Formula & Space group & Method & Atomic volume [Å³/atom] \\
\hline
orthorhombic AlHf3C & Cmcm & PET-OMat-S (machine-learned potential) & 17 \\